Relaxed structures from a DFT study of these cases:
- a 2-atom Fe cluster on bare RuO2(110)
- a single Fe adatom on bare RuO2(110)
- a 3-atom Fe cluster on bare RuO2(110)
- a 4-atom Fe cluster on bare RuO2(110)
- a 5-atom Fe cluster on bare RuO2(110)
- a 6-atom Fe cluster on bare RuO2(110)

They can include metastable forms and reference structures, such as a clean host or a free molecule. Learned potentials proposed many of the starting structures, and made any amorphous part.

A slab (Fe3O72Ru36, net moment 4.9 μB), relaxed in RPBE with the first 36 atoms held:
111
Lattice="11.253 0 0 -4.1649 10.4539 0 0 0 27.3" pbc="T T F"
O 0 0 2
O 8.684 1.742 2
O 6.114 3.484 2
O 3.544 5.227 2
O 0.975 6.969 2
O -1.595 8.711 2
O 2.367 0.725 3.229
Ru 4.342 0.871 3.229
Ru 9.968 0.871 3.229
O 6.316 1.017 3.229
O -0.202 2.467 3.229
Ru 1.772 2.613 3.229
Ru 7.399 2.613 3.229
O 3.747 2.759 3.229
O 8.481 4.21 3.229
Ru -0.797 4.356 3.229
Ru 4.829 4.356 3.229
O 1.177 4.502 3.229
O 5.912 5.952 3.229
Ru 2.259 6.098 3.229
Ru 7.886 6.098 3.229
O -1.393 6.244 3.229
O 3.342 7.694 3.229
Ru -0.31 7.84 3.229
Ru 5.316 7.84 3.229
O 7.291 7.986 3.229
O 0.772 9.437 3.229
Ru -2.88 9.582 3.229
Ru 2.747 9.582 3.229
O 4.721 9.728 3.229
O 0 0 4.457
O 8.684 1.742 4.457
O 6.114 3.484 4.457
O 3.544 5.227 4.457
O 0.975 6.969 4.457
O -1.595 8.711 4.457
O 4.342 0.871 5.146
O 1.772 2.613 5.144
O -0.797 4.356 5.146
O 7.892 6.095 5.146
O 5.316 7.84 5.143
O 2.741 9.585 5.146
O 1.971 0.141 6.441
Ru 3.058 1.74 6.389
O -0.597 1.884 6.44
O 4.142 3.342 6.44
Ru 0.487 3.486 6.389
O 1.574 5.086 6.442
Ru -2.079 5.228 6.39
O 5.517 5.369 6.435
Ru 6.593 6.974 6.39
O 2.948 7.112 6.436
O 7.684 8.569 6.436
Ru 4.04 8.707 6.39
O 5.116 10.311 6.436
Ru 1.459 10.453 6.39
O 6.716 1.603 6.455
Ru 8.688 1.74 6.48
Ru 6.11 3.486 6.479
O 8.082 3.623 6.455
Ru 3.546 5.229 6.462
O -0.993 6.832 6.454
Ru 0.979 6.967 6.481
Ru -1.599 8.714 6.481
O 0.373 8.848 6.454
Ru 7.087 10.452 6.462
O 7.891 6.111 7.642
O 2.742 9.569 7.642
O 4.334 0.874 7.66
O 1.772 2.613 7.65
O -0.79 4.353 7.66
O 5.316 7.84 7.654
O 3.546 5.241 8.425
O 7.087 10.44 8.425
O 8.694 1.744 8.457
O 6.104 3.483 8.457
O 0.971 6.959 8.464
O -1.591 8.722 8.464
Ru 1.772 2.613 9.54
Ru 7.9 6.069 9.533
Ru 2.733 9.612 9.533
Ru 4.327 0.893 9.567
Ru -0.782 4.334 9.567
O 2.366 0.763 9.729
O 6.288 1.009 9.698
O 8.509 4.218 9.698
O 1.178 4.464 9.728
O 5.951 5.948 9.699
O -1.401 6.202 9.735
Ru 5.317 7.841 9.666
O 0.781 9.479 9.736
O 4.682 9.733 9.698
Ru 9.994 0.842 9.789
O -0.172 2.46 9.752
Ru 7.399 2.614 9.768
O 3.717 2.767 9.752
Ru 4.803 4.385 9.789
Ru 2.265 6.049 9.775
O 3.321 7.735 9.842
Ru -0.31 7.84 9.788
O 7.312 7.946 9.84
Ru -2.885 9.631 9.775
O 8.693 1.737 10.873
O 6.104 3.489 10.873
O 0.968 6.944 10.894
O -1.588 8.737 10.894
O 3.621 5.314 11.203
O 7.012 10.367 11.203
Fe 4.231 7.039 11.699
Fe 6.397 8.646 11.702
Fe 5.3 7.859 13.571

A slab (Fe4O72Ru36, net moment 13.4 μB), relaxed in PBEsol with the first 36 atoms held:
112
Lattice="11.253 0 0 -4.1649 10.4539 0 0 0 27.3" pbc="T T F"
O 0 0 2
O 8.684 1.742 2
O 6.114 3.484 2
O 3.544 5.227 2
O 0.975 6.969 2
O -1.595 8.711 2
O 2.367 0.725 3.229
Ru 4.342 0.871 3.229
Ru 9.968 0.871 3.229
O 6.316 1.017 3.229
O -0.202 2.467 3.229
Ru 1.772 2.613 3.229
Ru 7.399 2.613 3.229
O 3.747 2.759 3.229
O 8.481 4.21 3.229
Ru -0.797 4.356 3.229
Ru 4.829 4.356 3.229
O 1.177 4.502 3.229
O 5.912 5.952 3.229
Ru 2.259 6.098 3.229
Ru 7.886 6.098 3.229
O -1.393 6.244 3.229
O 3.342 7.694 3.229
Ru -0.31 7.84 3.229
Ru 5.316 7.84 3.229
O 7.291 7.986 3.229
O 0.772 9.437 3.229
Ru -2.88 9.582 3.229
Ru 2.747 9.582 3.229
O 4.721 9.728 3.229
O 0 0 4.457
O 8.684 1.742 4.457
O 6.114 3.484 4.457
O 3.544 5.227 4.457
O 0.975 6.969 4.457
O -1.595 8.711 4.457
O 4.34 0.871 5.11
O 1.776 2.608 5.11
O -0.784 4.349 5.105
O 7.891 6.105 5.104
O 5.314 7.851 5.109
O 2.739 9.586 5.108
Ru 5.623 0 6.316
Ru 3.059 1.742 6.325
Ru 0.494 3.479 6.312
Ru -2.079 5.232 6.303
Ru 6.607 6.975 6.31
Ru 4.03 8.717 6.316
Ru -0.001 0.003 6.403
O 1.968 0.139 6.379
O 6.712 1.605 6.372
Ru 8.677 1.749 6.406
O -0.606 1.881 6.381
O 4.151 3.345 6.373
Ru 6.119 3.487 6.387
O 8.085 3.629 6.361
O 1.579 5.089 6.373
Ru 3.55 5.224 6.395
O 5.517 5.369 6.365
O -0.992 6.834 6.374
Ru 0.979 6.969 6.399
O 2.95 7.104 6.375
O 7.691 8.577 6.374
Ru -1.594 8.713 6.396
O 0.375 8.848 6.371
O 5.118 10.321 6.39
O 4.334 0.868 7.547
O 1.78 2.606 7.55
O -0.793 4.353 7.513
O 7.895 6.09 7.514
O 5.308 7.835 7.52
O 2.734 9.584 7.538
O -0.005 0.03 8.338
O 6.123 3.489 8.308
O 3.521 5.207 8.324
O 1.003 6.972 8.328
O -1.564 8.719 8.326
O 8.652 1.768 8.351
Ru 4.342 0.87 9.414
Ru 1.779 2.605 9.425
Ru -0.769 4.326 9.372
Ru 5.239 7.864 9.434
O 7.261 7.991 9.374
Ru 2.701 9.626 9.41
O 5.894 5.977 9.486
Ru 7.927 6.088 9.468
O -1.358 6.191 9.547
Ru -2.848 9.617 9.546
O 4.645 9.738 9.528
O 2.387 0.743 9.6
Ru 9.924 0.878 9.6
O 6.275 1.048 9.611
O -0.177 2.461 9.577
O 3.737 2.72 9.571
Ru 7.38 2.675 9.637
O 8.54 4.225 9.551
Ru 4.813 4.306 9.571
O 1.178 4.462 9.559
Ru 2.27 6.093 9.611
Ru -0.286 7.825 9.594
O 3.328 7.752 9.6
O 0.755 9.459 9.597
O 8.661 1.765 10.668
O 3.571 5.234 10.685
O 0.98 6.945 10.693
O -1.679 8.537 10.841
O 6.97 10.333 10.841
O 6.236 3.736 10.942
Fe 6.785 8.531 11.172
Fe 6.466 5.597 11.296
Fe -2.667 7.141 11.553
Fe 6.82 7.101 12.978

A slab (Fe4O72Ru36, net moment 15.6 μB), relaxed in PBEsol with the first 36 atoms held:
112
Lattice="11.253 0 0 -4.1649 10.4539 0 0 0 27.3" pbc="T T F"
O 0 0 2
O 8.684 1.742 2
O 6.114 3.484 2
O 3.544 5.227 2
O 0.975 6.969 2
O -1.595 8.711 2
O 2.367 0.725 3.229
Ru 4.342 0.871 3.229
Ru 9.968 0.871 3.229
O 6.316 1.017 3.229
O -0.202 2.467 3.229
Ru 1.772 2.613 3.229
Ru 7.399 2.613 3.229
O 3.747 2.759 3.229
O 8.481 4.21 3.229
Ru -0.797 4.356 3.229
Ru 4.829 4.356 3.229
O 1.177 4.502 3.229
O 5.912 5.952 3.229
Ru 2.259 6.098 3.229
Ru 7.886 6.098 3.229
O -1.393 6.244 3.229
O 3.342 7.694 3.229
Ru -0.31 7.84 3.229
Ru 5.316 7.84 3.229
O 7.291 7.986 3.229
O 0.772 9.437 3.229
Ru -2.88 9.582 3.229
Ru 2.747 9.582 3.229
O 4.721 9.728 3.229
O 0 0 4.457
O 8.684 1.742 4.457
O 6.114 3.484 4.457
O 3.544 5.227 4.457
O 0.975 6.969 4.457
O -1.595 8.711 4.457
O 4.345 0.869 5.112
O 1.788 2.607 5.11
O -0.789 4.342 5.101
O 7.88 6.097 5.097
O 5.296 7.849 5.1
O 2.739 9.587 5.11
Ru 5.624 -0.001 6.328
Ru 3.065 1.739 6.321
Ru 0.492 3.479 6.31
Ru -2.077 5.217 6.291
Ru 6.59 6.97 6.289
Ru 4.02 8.717 6.314
O 1.969 0.136 6.38
O 6.719 1.599 6.378
Ru 8.688 1.738 6.4
O -0.597 1.875 6.378
O 4.149 3.347 6.375
Ru 6.118 3.478 6.407
O 8.085 3.617 6.366
O 1.571 5.091 6.371
Ru 3.543 5.226 6.4
O 5.513 5.359 6.376
O -0.996 6.826 6.358
Ru 0.968 6.968 6.399
O 2.938 7.106 6.377
O 7.685 8.57 6.363
Ru -1.601 8.709 6.394
O 0.368 8.85 6.378
O 5.122 10.314 6.381
Ru -4.162 10.449 6.415
O 1.786 2.616 7.536
O -0.788 4.335 7.509
O 7.88 6.108 7.465
O 5.305 7.852 7.515
O 4.351 0.87 7.558
O 2.735 9.588 7.554
O 8.697 1.715 8.329
O 6.08 3.444 8.34
O 3.533 5.214 8.334
O 0.99 6.978 8.327
O -1.622 8.72 8.319
O -4.15 10.438 8.364
O 8.425 4.228 9.332
O -1.439 6.25 9.332
Ru 4.348 0.854 9.432
Ru 1.796 2.556 9.41
Ru 7.791 6.151 9.377
Ru 5.262 7.879 9.381
Ru 2.724 9.598 9.43
O -0.15 2.462 9.524
Ru -0.833 4.345 9.465
O 5.848 6.009 9.514
O 3.326 7.74 9.547
O 2.406 0.695 9.598
Ru 9.987 0.884 9.62
O 6.312 1.001 9.624
Ru 7.399 2.568 9.567
O 3.747 2.712 9.603
Ru 4.809 4.353 9.597
Ru 2.288 6.122 9.577
Ru -0.32 7.872 9.554
O 7.207 7.98 9.551
O 0.765 9.444 9.601
Ru -2.882 9.526 9.639
O 4.675 9.745 9.592
O 1.191 4.441 9.652
O 3.54 5.225 10.682
O -4.158 10.441 10.674
O 6.178 3.622 10.843
O 0.912 6.915 10.847
O 8.882 2.005 10.9
O -1.756 8.351 10.878
Fe 7.697 4.619 11.205
Fe 0.395 5.213 11.35
Fe -1.73 6.397 11.255
Fe 9.629 3.591 11.596

A slab (Fe4O72Ru36, net moment 16.1 μB), relaxed in PBEsol with the first 36 atoms held:
112
Lattice="11.253 0 0 -4.1649 10.4539 0 0 0 27.3" pbc="T T F"
O 0 0 2
O 8.684 1.742 2
O 6.114 3.484 2
O 3.544 5.227 2
O 0.975 6.969 2
O -1.595 8.711 2
O 2.367 0.725 3.229
Ru 4.342 0.871 3.229
Ru 9.968 0.871 3.229
O 6.316 1.017 3.229
O -0.202 2.467 3.229
Ru 1.772 2.613 3.229
Ru 7.399 2.613 3.229
O 3.747 2.759 3.229
O 8.481 4.21 3.229
Ru -0.797 4.356 3.229
Ru 4.829 4.356 3.229
O 1.177 4.502 3.229
O 5.912 5.952 3.229
Ru 2.259 6.098 3.229
Ru 7.886 6.098 3.229
O -1.393 6.244 3.229
O 3.342 7.694 3.229
Ru -0.31 7.84 3.229
Ru 5.316 7.84 3.229
O 7.291 7.986 3.229
O 0.772 9.437 3.229
Ru -2.88 9.582 3.229
Ru 2.747 9.582 3.229
O 4.721 9.728 3.229
O 0 0 4.457
O 8.684 1.742 4.457
O 6.114 3.484 4.457
O 3.544 5.227 4.457
O 0.975 6.969 4.457
O -1.595 8.711 4.457
O 4.353 0.862 5.115
O 1.789 2.6 5.105
O -0.798 4.354 5.097
O 7.868 6.109 5.098
O 5.307 7.845 5.111
O 2.743 9.583 5.114
Ru 3.068 1.733 6.322
Ru 0.498 3.476 6.294
Ru 9.162 5.231 6.285
Ru 6.59 6.975 6.315
Ru 4.027 8.713 6.328
Ru 1.462 10.452 6.333
Ru 0.001 -0.001 6.4
O 1.969 0.134 6.382
O 6.714 1.604 6.375
Ru 8.683 1.742 6.393
O -0.597 1.876 6.366
O 4.147 3.346 6.381
Ru 6.117 3.481 6.406
O 8.084 3.622 6.366
O 1.579 5.085 6.365
Ru 3.544 5.225 6.4
O 5.512 5.361 6.381
O -0.995 6.829 6.364
Ru 0.973 6.968 6.392
O 2.943 7.106 6.377
O 7.69 8.574 6.38
Ru -1.592 8.707 6.407
O 0.373 8.848 6.377
O 5.118 10.315 6.376
O 1.796 2.596 7.514
O -0.805 4.36 7.463
O 7.873 6.105 7.511
O 4.346 0.867 7.572
O 5.304 7.847 7.552
O 2.748 9.581 7.559
O 8.644 1.729 8.315
O 6.123 3.459 8.349
O 3.575 5.243 8.33
O 0.969 7.007 8.314
O 7.084 10.416 8.33
O -1.569 8.708 8.35
O -0.272 2.494 9.279
O 1.124 4.552 9.28
Ru -0.897 4.42 9.365
Ru 7.841 6.126 9.378
Ru 5.288 7.857 9.433
Ru 2.741 9.585 9.431
Ru 9.924 0.839 9.538
Ru 4.364 0.853 9.464
Ru 1.695 2.663 9.458
O 8.439 4.269 9.541
O 5.903 5.998 9.537
Ru 2.268 6.148 9.538
O -1.466 6.257 9.543
O 7.242 7.974 9.538
O 6.325 0.986 9.621
Ru 7.423 2.615 9.626
Ru 4.876 4.375 9.582
O 3.338 7.719 9.611
Ru -0.305 7.812 9.628
O 0.803 9.436 9.622
Ru -2.882 9.528 9.583
O 4.696 9.719 9.61
O 2.386 0.734 9.666
O 3.742 2.735 9.666
O 6.135 3.493 10.685
O -1.596 8.685 10.687
O 0.036 0.074 10.845
O 3.486 5.165 10.845
O 8.888 1.982 10.865
O 0.825 6.683 10.868
Fe -0.61 2.712 11.187
Fe 0.797 4.78 11.188
Fe 1.334 1.266 11.375
Fe 2.864 3.515 11.371

A slab (Fe4O72Ru36, net moment 15.3 μB), relaxed in PBEsol with the first 36 atoms held:
112
Lattice="11.253 0 0 -4.1649 10.4539 0 0 0 27.3" pbc="T T F"
O 0 0 2
O 8.684 1.742 2
O 6.114 3.484 2
O 3.544 5.227 2
O 0.975 6.969 2
O -1.595 8.711 2
O 2.367 0.725 3.229
Ru 4.342 0.871 3.229
Ru 9.968 0.871 3.229
O 6.316 1.017 3.229
O -0.202 2.467 3.229
Ru 1.772 2.613 3.229
Ru 7.399 2.613 3.229
O 3.747 2.759 3.229
O 8.481 4.21 3.229
Ru -0.797 4.356 3.229
Ru 4.829 4.356 3.229
O 1.177 4.502 3.229
O 5.912 5.952 3.229
Ru 2.259 6.098 3.229
Ru 7.886 6.098 3.229
O -1.393 6.244 3.229
O 3.342 7.694 3.229
Ru -0.31 7.84 3.229
Ru 5.316 7.84 3.229
O 7.291 7.986 3.229
O 0.772 9.437 3.229
Ru -2.88 9.582 3.229
Ru 2.747 9.582 3.229
O 4.721 9.728 3.229
O 0 0 4.457
O 8.684 1.742 4.457
O 6.114 3.484 4.457
O 3.544 5.227 4.457
O 0.975 6.969 4.457
O -1.595 8.711 4.457
O 4.333 0.884 5.1
O 1.771 2.626 5.111
O -0.794 4.367 5.113
O 7.898 6.1 5.114
O 5.33 7.835 5.111
O 2.753 9.578 5.103
Ru 5.623 0.002 6.294
Ru 3.052 1.75 6.313
Ru 0.485 3.49 6.327
Ru -2.078 5.233 6.327
Ru 6.61 6.966 6.329
Ru 4.043 8.704 6.309
Ru 0.004 0.004 6.383
O 1.974 0.141 6.361
O 6.714 1.607 6.366
Ru 8.68 1.749 6.377
O -0.6 1.885 6.361
O 4.151 3.349 6.381
Ru 6.118 3.486 6.4
O 8.082 3.632 6.351
O 1.576 5.094 6.386
Ru 3.549 5.228 6.396
O 5.517 5.366 6.375
O -0.99 6.84 6.397
Ru 0.978 6.972 6.407
O 2.95 7.105 6.37
O 7.692 8.578 6.386
Ru -1.592 8.719 6.414
O 0.376 8.851 6.373
O 5.121 10.32 6.371
O 4.337 0.873 7.513
O 1.764 2.621 7.549
O 5.348 7.828 7.538
O 2.735 9.588 7.484
O -0.796 4.358 7.55
O 7.889 6.095 7.563
O 0.061 0.032 8.299
O 8.681 1.835 8.286
O 6.167 3.508 8.348
O 3.555 5.204 8.322
O 0.977 7.003 8.348
O -1.592 8.739 8.365
O 3.332 7.777 9.303
O 4.729 9.809 9.256
Ru 4.315 0.898 9.375
Ru 1.772 2.643 9.428
Ru -0.781 4.419 9.418
Ru 7.949 6.135 9.45
Ru 2.718 9.688 9.396
Ru 10.03 1.001 9.473
O 6.28 1.052 9.548
O 3.721 2.728 9.514
Ru 5.314 7.928 9.481
O 2.349 0.776 9.588
O -0.174 2.557 9.572
Ru 7.431 2.619 9.631
Ru 4.817 4.294 9.583
O 1.174 4.517 9.567
Ru 2.266 6.078 9.562
O -1.356 6.278 9.577
Ru -0.275 7.91 9.631
O 7.29 7.975 9.583
O 0.774 9.525 9.555
Ru -2.912 9.595 9.624
O 8.538 4.252 9.656
O 5.968 5.977 9.674
O 6.12 3.448 10.69
O -1.61 8.729 10.684
O 8.627 1.516 10.809
O 6.874 10.358 10.778
O 3.402 4.979 10.913
O 1.18 7.226 10.855
Fe 4.704 6.192 11.061
Fe 2.917 7.971 11.163
Fe 4.836 10.013 11.153
Fe 4.902 8.082 12.408

A slab (Fe4O72Ru36, net moment 14.6 μB), relaxed in PBEsol with the first 36 atoms held:
112
Lattice="11.253 0 0 -4.1649 10.4539 0 0 0 27.3" pbc="T T F"
O 0 0 2
O 8.684 1.742 2
O 6.114 3.484 2
O 3.544 5.227 2
O 0.975 6.969 2
O -1.595 8.711 2
O 2.367 0.725 3.229
Ru 4.342 0.871 3.229
Ru 9.968 0.871 3.229
O 6.316 1.017 3.229
O -0.202 2.467 3.229
Ru 1.772 2.613 3.229
Ru 7.399 2.613 3.229
O 3.747 2.759 3.229
O 8.481 4.21 3.229
Ru -0.797 4.356 3.229
Ru 4.829 4.356 3.229
O 1.177 4.502 3.229
O 5.912 5.952 3.229
Ru 2.259 6.098 3.229
Ru 7.886 6.098 3.229
O -1.393 6.244 3.229
O 3.342 7.694 3.229
Ru -0.31 7.84 3.229
Ru 5.316 7.84 3.229
O 7.291 7.986 3.229
O 0.772 9.437 3.229
Ru -2.88 9.582 3.229
Ru 2.747 9.582 3.229
O 4.721 9.728 3.229
O 0 0 4.457
O 8.684 1.742 4.457
O 6.114 3.484 4.457
O 3.544 5.227 4.457
O 0.975 6.969 4.457
O -1.595 8.711 4.457
O 4.339 0.869 5.109
O 1.775 2.608 5.108
O -0.784 4.349 5.104
O 7.89 6.105 5.102
O 5.314 7.851 5.108
O 2.738 9.584 5.107
Ru 5.623 -0.001 6.314
Ru 3.058 1.741 6.322
Ru 0.494 3.479 6.31
Ru -2.08 5.232 6.3
Ru 6.606 6.975 6.307
Ru 4.03 8.716 6.315
Ru 11.251 0.002 6.408
O 1.968 0.139 6.38
O 6.713 1.604 6.37
Ru 8.676 1.749 6.411
O -0.607 1.88 6.383
O 4.15 3.344 6.373
Ru 6.119 3.486 6.387
O 8.085 3.629 6.359
O 1.58 5.089 6.374
Ru 3.551 5.222 6.4
O 5.518 5.368 6.363
O -0.992 6.833 6.374
Ru 0.979 6.968 6.404
O 2.949 7.103 6.377
O 7.689 8.577 6.374
Ru -1.594 8.712 6.4
O 0.375 8.846 6.373
O 5.117 10.322 6.391
O 4.333 0.867 7.543
O 1.78 2.606 7.546
O -0.794 4.353 7.509
O 7.896 6.092 7.511
O 5.308 7.837 7.519
O 2.734 9.584 7.536
O -0.008 0.03 8.341
O 6.123 3.487 8.304
O 3.522 5.207 8.325
O 1.004 6.971 8.331
O -1.563 8.714 8.325
O 8.649 1.769 8.352
Ru 4.34 0.871 9.411
Ru 1.781 2.604 9.425
Ru -0.77 4.327 9.369
Ru 5.242 7.862 9.436
O 7.263 7.991 9.376
Ru 2.703 9.624 9.41
O 8.539 4.225 9.55
O 5.897 5.975 9.482
Ru 7.928 6.088 9.465
O -1.358 6.191 9.545
Ru -2.845 9.616 9.547
O 4.645 9.737 9.528
O 2.385 0.742 9.59
Ru 9.923 0.881 9.6
O 6.272 1.045 9.608
O -0.177 2.465 9.572
O 3.738 2.719 9.567
Ru 7.371 2.68 9.642
Ru 4.822 4.3 9.573
O 1.177 4.46 9.553
Ru 2.273 6.09 9.609
Ru -0.288 7.828 9.597
O 3.329 7.752 9.599
O 0.756 9.46 9.591
O 8.654 1.766 10.662
O 3.572 5.223 10.681
O 0.98 6.944 10.686
O -1.679 8.532 10.845
O 6.973 10.34 10.836
O 6.238 3.735 10.96
Fe 6.77 8.54 11.176
Fe 6.458 5.6 11.292
Fe -2.681 7.143 11.561
Fe 6.794 7.102 12.972

A slab (Fe4O72Ru36, net moment 5.4 μB), relaxed in r2SCAN+rVV10 with the first 36 atoms held:
112
Lattice="11.253 0 0 -4.1649 10.4539 0 0 0 27.3" pbc="T T F"
O 0 0 2
O 8.684 1.742 2
O 6.114 3.484 2
O 3.544 5.227 2
O 0.975 6.969 2
O -1.595 8.711 2
O 2.367 0.725 3.229
Ru 4.342 0.871 3.229
Ru 9.968 0.871 3.229
O 6.316 1.017 3.229
O -0.202 2.467 3.229
Ru 1.772 2.613 3.229
Ru 7.399 2.613 3.229
O 3.747 2.759 3.229
O 8.481 4.21 3.229
Ru -0.797 4.356 3.229
Ru 4.829 4.356 3.229
O 1.177 4.502 3.229
O 5.912 5.952 3.229
Ru 2.259 6.098 3.229
Ru 7.886 6.098 3.229
O -1.393 6.244 3.229
O 3.342 7.694 3.229
Ru -0.31 7.84 3.229
Ru 5.316 7.84 3.229
O 7.291 7.986 3.229
O 0.772 9.437 3.229
Ru -2.88 9.582 3.229
Ru 2.747 9.582 3.229
O 4.721 9.728 3.229
O 0 0 4.457
O 8.684 1.742 4.457
O 6.114 3.484 4.457
O 3.544 5.227 4.457
O 0.975 6.969 4.457
O -1.595 8.711 4.457
O 4.34 0.87 5.102
O 1.777 2.612 5.103
O -0.793 4.345 5.1
O 7.884 6.096 5.094
O 5.307 7.848 5.096
O 2.743 9.587 5.102
Ru 5.625 0.003 6.333
Ru 3.059 1.742 6.33
Ru 0.477 3.488 6.337
Ru -2.077 5.22 6.322
Ru 6.603 6.965 6.312
Ru 4.028 8.715 6.327
O 1.973 0.149 6.382
O 6.708 1.595 6.387
Ru 8.682 1.742 6.422
O -0.596 1.884 6.395
O 4.138 3.338 6.379
Ru 6.114 3.483 6.416
O 8.087 3.628 6.379
O 1.568 5.082 6.384
Ru 3.545 5.225 6.412
O 5.519 5.371 6.38
O -0.998 6.822 6.369
Ru 0.972 6.97 6.411
O 2.951 7.114 6.382
O 7.683 8.565 6.376
Ru -1.597 8.712 6.41
O 0.378 8.862 6.381
O 5.116 10.307 6.395
Ru -4.163 10.452 6.429
O 7.891 6.098 7.511
O 4.347 0.871 7.588
O 1.782 2.621 7.572
O -0.795 4.347 7.558
O 5.311 7.849 7.557
O 2.74 9.589 7.579
O 6.072 3.465 8.348
O 0.998 6.996 8.332
O -1.6 8.746 8.335
O 8.674 1.722 8.354
O 3.552 5.199 8.356
O -4.134 10.443 8.384
Ru 4.345 0.87 9.445
Ru 1.8 2.559 9.426
Ru 7.798 6.167 9.439
O -1.42 6.273 9.413
Ru 5.27 7.883 9.414
Ru 2.737 9.603 9.434
O 8.413 4.233 9.458
Ru -0.818 4.357 9.535
Ru 9.998 0.877 9.637
O -0.152 2.458 9.563
Ru 7.38 2.584 9.581
O 5.857 6.019 9.6
Ru 2.3 6.119 9.582
O 3.32 7.733 9.607
Ru -0.301 7.887 9.561
O 7.218 8.003 9.6
O 2.404 0.695 9.666
O 6.311 1.01 9.672
O 3.753 2.721 9.708
Ru 4.823 4.364 9.683
O 1.206 4.462 9.696
Ru -2.877 9.536 9.704
O 0.776 9.457 9.676
O 4.688 9.759 9.675
O 3.568 5.226 10.78
O -4.14 10.438 10.778
O 8.85 1.98 10.914
O 6.163 3.62 10.938
O 0.872 6.875 10.881
O -1.711 8.416 10.928
Fe 7.657 4.699 11.345
Fe -1.742 6.449 11.344
Fe 0.463 5.149 11.484
Fe 9.708 3.494 11.662

A slab (Fe4O72Ru36, net moment 16.2 μB), relaxed in RPBE with the first 36 atoms held:
112
Lattice="11.253 0 0 -4.1649 10.4539 0 0 0 27.3" pbc="T T F"
O 0 0 2
O 8.684 1.742 2
O 6.114 3.484 2
O 3.544 5.227 2
O 0.975 6.969 2
O -1.595 8.711 2
O 2.367 0.725 3.229
Ru 4.342 0.871 3.229
Ru 9.968 0.871 3.229
O 6.316 1.017 3.229
O -0.202 2.467 3.229
Ru 1.772 2.613 3.229
Ru 7.399 2.613 3.229
O 3.747 2.759 3.229
O 8.481 4.21 3.229
Ru -0.797 4.356 3.229
Ru 4.829 4.356 3.229
O 1.177 4.502 3.229
O 5.912 5.952 3.229
Ru 2.259 6.098 3.229
Ru 7.886 6.098 3.229
O -1.393 6.244 3.229
O 3.342 7.694 3.229
Ru -0.31 7.84 3.229
Ru 5.316 7.84 3.229
O 7.291 7.986 3.229
O 0.772 9.437 3.229
Ru -2.88 9.582 3.229
Ru 2.747 9.582 3.229
O 4.721 9.728 3.229
O 0 0 4.457
O 8.684 1.742 4.457
O 6.114 3.484 4.457
O 3.544 5.227 4.457
O 0.975 6.969 4.457
O -1.595 8.711 4.457
O 4.342 0.864 5.148
O 1.782 2.601 5.145
O -0.792 4.347 5.141
O 7.878 6.097 5.139
O 5.301 7.846 5.142
O 2.737 9.584 5.147
O 6.711 1.599 6.45
Ru 3.063 1.737 6.392
O 4.145 3.341 6.442
Ru 0.487 3.481 6.386
O 8.088 3.624 6.437
O 1.571 5.085 6.441
Ru -2.082 5.225 6.378
O 5.513 5.365 6.442
O -1 6.824 6.43
Ru 6.6 6.965 6.379
O 7.684 8.568 6.44
Ru 4.02 8.716 6.387
Ru 1.459 10.453 6.405
O 1.969 0.139 6.455
Ru 8.681 1.74 6.483
O -0.601 1.879 6.46
Ru 6.115 3.483 6.465
Ru 3.542 5.222 6.478
Ru 0.969 6.966 6.478
O 2.94 7.107 6.457
Ru -1.599 8.709 6.471
O 0.373 8.85 6.458
O 5.115 10.313 6.453
Ru 7.087 10.45 6.492
O -0.781 4.354 7.621
O 7.87 6.1 7.623
O 5.303 7.848 7.632
O 4.35 0.863 7.681
O 1.789 2.614 7.654
O 2.735 9.593 7.678
O 6.091 3.457 8.428
O -1.609 8.712 8.44
O 8.673 1.717 8.464
O 3.535 5.202 8.463
O 0.982 6.968 8.451
O 7.092 10.437 8.488
Ru 5.268 7.872 9.524
Ru 4.346 0.841 9.582
Ru 1.81 2.548 9.555
O 8.485 4.194 9.59
Ru -0.778 4.326 9.613
Ru 7.82 6.099 9.625
O -1.429 6.237 9.594
Ru 2.726 9.597 9.584
O -0.142 2.454 9.68
Ru 7.365 2.603 9.742
O 5.852 5.998 9.687
O 3.321 7.728 9.719
Ru -0.319 7.855 9.737
O 7.212 7.966 9.716
O 2.399 0.68 9.78
Ru 9.984 0.889 9.782
O 6.3 1.013 9.799
O 3.764 2.703 9.797
Ru 4.832 4.339 9.772
O 1.211 4.432 9.82
Ru 2.281 6.1 9.756
O 0.77 9.425 9.776
Ru -2.888 9.516 9.809
O 4.681 9.742 9.779
O 3.563 5.228 10.88
O 7.092 10.436 10.881
O 8.809 1.982 11.088
O 6.232 3.675 11.136
O 0.883 6.838 11.089
O -1.744 8.426 11.128
Fe 9.158 3.804 11.623
Fe -1.914 6.521 11.579
Fe 0.159 5.21 11.721
Fe 7.187 5.138 11.841
